Task: estimate the ωB97M-V//ωB97X-D3(BJ) result for the gas-phase dissociative electron attachment e⁻ + GeBrI2 → GeBrI⁻ + I (remark: not checked against measurements).
Answer: 0 K thermochemical limit for the reaction -0.90 eV

Q: What does harmonic transition-state theory on RPBE//rev-vdW-DF2 give for the reaction Al(N(CH3)3)* → Al* + N(CH3)3* on Al-terminated Al3Ti(110)?
A: The log₁₀ of the forward rate constant kf (s⁻¹) at 200 °C is 9.9, the log₁₀ of the forward rate constant kf (s⁻¹) at 300 °C is 10.6, the log₁₀ of the forward rate constant kf (s⁻¹) at 400 °C is 11.0 and the base-10 logarithm of the per-site reverse rate constant in s⁻¹ at 300 °C and unit coverages is 10.4.

Q: What does DFT-r2SCAN give for t-HfO₂ (space group P42/nmc) co-doped with 6.25% Y and 6.25% Sc on cation sites plus 3.12% compensating V_O per O site (stress-free, one quasi-random Hf28Y2Sc2O62 cell) (remark: not checked against measurements; the tetragonal cell is distorted, and is tetragonal only on average)?
A: The computed band gap (counting any defect levels) is 4.74 eV.

Task: estimate the DFT-r2SCAN result for an O atom (bonded to 4 In; 2.26 Å from the defect) at an O vacancy holding two H (charge +2; as one H on metal and a hydroxyl; the missing O was bonded to 4 In; nearest metals In at 2.1 Å, In at 2.2 Å, In at 2.3 Å, In at 2.3 Å and In at 3.4 Å) in amorphous indium gallium zinc oxide with an atomic ratio of In:Ga:Zn = 10:1:1 (remark: not checked against measurements; a learned potential made the glass; without the cell's charged background, about 0.2 eV higher per unit of positive charge; with the core hole its sign may differ).
Answer: initial-state O 1s core-level binding energy shift relative to the O average in the defect-free film 0.52 eV and O 1s BE shift (initial state only, same atom, defective minus pristine) 0.24 eV

Task: estimate the DFT-r2SCAN result for Zn segregant at the Ta-terminated Cu(111)/WC-type TaN(0001) coincidence interface (most stable interstitial site, one solute atom per 0.66 nm², matched at 4:3 surface cells, rotated by 30°, TaN strained by -0.6% and -0.6%) (remark: not checked against measurements; an idealized interface, with no sites tried inside the TaN).
Answer: dopant or impurity segregation energy, bulk Cu substitutional site as zero (negative if trapped) 0.81 eV

Task: estimate the ωB97M-V//PBE0-D3(BJ) result for the gas-phase reaction GaEt3 + H2O → GaEt2(OH) + C2H6 (remark: not checked against measurements; the barrier from the reactants' complex may be much higher).
Answer: one-step barrier height in enthalpy at 298 K with respect to the free reactants 42.7 kJ mol⁻¹, single-step activation free energy from separated reactants at 298 K and 1 bar 89 kJ mol⁻¹, single-step activation free energy from separated reactants at 500 K and 1 bar 120 kJ mol⁻¹ and single-step activation free energy from separated reactants at 700 K and 1 bar 150 kJ mol⁻¹

Task: estimate the r2SCAN+rVV10 result for a single Rh adatom on Si(111), with one Cl on each top Si atom (remark: this method missed its lab check on metal adatoms; the adatom is metastable, as it's lower once it enters or rearranges the surface; it lies within the top layers, so is no ordinary adatom; may depend on the cell and k-mesh).
Answer: E_ads (vs. isolated atom, negative = bound) -4.731 eV

Q: What does PBEsol on r2SCAN+rVV10 geometries give for a tetragonal P4mm BaTiO₃(001) ferroelectric capacitor with Cr(001) electrodes under short-circuit boundary conditions (17 cation planes thick, ending in TiO2, bcc Cr strained to fit the film, abrupt single-domain model) (remark: the same calculation in HSE06 missed its lab check; sensitive to spin; carriers spilled into the film in r2SCAN+rVV10, so barriers and fields reflect a pinned band edge, not the interface)?
A: The electron barrier Φe at the interface with negative bound polarization charge is 0.43 eV, the n-type Schottky barrier with polarisation pointing towards the interface is -0.15 eV, the hole Schottky barrier height with polarization pointing away from the interface is 1.38 eV and the hole Schottky barrier height with polarization pointing toward the interface is 1.96 eV.

Task: estimate the HSE06-D3(BJ)//r2SCAN+rVV10 result for the etch step *Ga + *OH + HF(g) → *Ga-F + H2O(g) (HF turning OH into H2O, with its F going to Ga) on a-InGaZnO₄ with 6.9 OH/nm² (1.16 nm² cell) (remark: not checked against measurements; one patch of a glass that a learned potential made; the surface is metastable, as it has a lower form).
Answer: adsorption energy of the unreacted molecule (negative = exothermic) -0.76 eV, E_rxn, isolated reactants to isolated products -0.34 eV, ΔE (separated reactants → separated products, best site) -0.36 eV, reaction energy to the adsorbed products, referenced to the separated reactants, excluding desorption -0.96 eV and energy of the desorbed gaseous product relative to its adsorbed state 0.63 eV

Q: What does r2SCAN+rVV10 give for the band of the scissor of NH2 bonded to Si (the lower in wavenumber of 2 such; 4 modes per cell) on α-cristobalite SiO2(101) with 4.9 NH2 per nm² (1.6 nm² cell) (remark: not checked against measurements; one of several forms of this termination)?
A: The integrated IR absorption intensity per cell, polarised along the surface normal is 100 km/mol.

Task: estimate the r2SCAN ΔSCF on r2SCAN+rVV10 geometries result for a surface Ru atom (bonded to 6 Al and 4 Ru, and to C and Ga of the adsorbate; 0.2 Å above the adsorbate-free surface's top heavy atom) beside intact adsorbed GaEt3 on clean RuAl(110) slab (coverage 1.00 per nm²) (remark: its lab check passed, but had no case like this; partly dissociated, with a bond stretched by over 18%; its calibration, in a metal, may not carry over; at best metastable, as a reacted form is lower).
Answer: Fermi-referenced Ru 3d5/2 XPS binding energy calibrated to a single measured peak 278.93 eV

Q: What does r2SCAN ΔSCF on r2SCAN+rVV10 geometries give for a C atom (bonded to 2 C and N, and to Ir of the surface) of intact adsorbed aniline on bare Ir(111) (coverage 0.98 per nm²) (remark: its lab check passed, but had no case like this)?
A: The Fermi-referenced C 1s XPS binding energy calibrated to a single measured peak is 285.75 eV.

Q: What does DFT-r2SCAN give for Al substituting for Ir at the metastable form of the coincidence interface of IrAl(110) with O-terminated α-quartz SiO2(0001) (one antisite atom per 1.27 nm², matched at 10:6 surface cells, rotated by 0°, SiO2 strained by 1.4% and -0.6%) (remark: not checked against measurements; an idealized interface, with no sites tried inside the SiO2; the partner has distorted; the clean interface may be only metastable; the host has moments that may be an artifact; the conductor would break within itself first; the fracture surfaces are metastable; the bare oxygen-rich face may have a lower form)?
A: The ΔE_seg^s, bulk IrAl substitutional site → IrAl fracture surface, antisite atom (negative if segregation is favored) is -4.66 eV.

Q: What does r2SCAN+rVV10 give for the 180° (100) wall between ferroelectric domains of Pca21 orthorhombic HfO₂ (with the tetragonal pattern kept and the polar layers shifted by half a cell, strained across the polar axis by -3% along a and 0% along b)?
A: The avg. Hf bond length, mid-domain is 2.129 Å, the mean bond distance around Hf atoms at the domain wall is 2.167 Å and the ⟨d(Hf)⟩, saddle point of wall motion is 2.137 Å.

Q: What does B2GP-PLYP-D3(BJ)//ωB97X-D3(BJ) give for the gas-phase dissociative electron attachment e⁻ + NiH(dmap) → NiH⁻ + dmap (dmap: 1-dimethylamino-2-propoxo) (remark: not checked against measurements; a ground state's spin is unsure)?
A: The 0 K thermochemical limit for the reaction is 3.85 eV.

Task: estimate the r2SCAN+rVV10//rev-vdW-DF2 result for the reaction SiCl* + H* → HCl* + Si* on Si-terminated tetragonal MoSi2(112) precovered with 14.5 O per nm² (1.24 nm² cell) (remark: the same calculation in rev-vdW-DF2 missed its lab check on clean surfaces' barriers; the surface itself rearranges; the layer rearranges into a higher form than its reference, and a lower one may exist; the layer has a lower arrangement that the search missed; the barrier may be too high, as the path starts above the reactants' lowest state; may include a further rebuilding of the surface).
Answer: activation energy Ea (reference: reactants adsorbed separately) 3.25 eV and reverse activation barrier from the separately adsorbed products 0.68 eV